First-principles data

## wurtzite gallium nitride (space group P6_3mc, hexagonal), boron substituting for gallium neighboring arsenic substituting for nitrogen (BGa–AsN), charge +1, spin 1/2, about Cs symmetry, nucleus: Ga with 3 N at 1.92 to 1.93 Å and 1 As at 2.31 Å, 2.31 Å from the atom with the most spin
r2SCAN on HSE06 geometries results
⁶⁹Ga nuclear quadrupole coupling eQV_zz/h: 16.2 MHz
Voronoi spin population of the atom: 0.011 electrons

## monoclinic gallium oxide, magnesium substituting for gallium neighboring magnesium substituting for gallium (MgGa–MgGa), charge +1, spin 3/2, on the Ga site with 6 O at a mean 2.00 Å and the Ga site with 6 O at a mean 2.00 Å, about C1 symmetry, nucleus: Ga with 4 O at 1.80 to 1.91 Å, 1.91 Å from the atom with the most spin
DD-PBE0 on HSE06 geometries results
⁶⁹Ga nuclear quadrupole coupling eQV_zz/h: 31.1 MHz
Voronoi spin population of the atom: -0.005 electrons